Calculations on a neutral lithium-site vacancy (V_Li) in HgLi₂Br₄ [P4̄2m, tetragonal] (28-atom cell, μ_i = μ_i(pure element)) with DFT-r2SCAN yield a defect formation energy of 4.5 eV.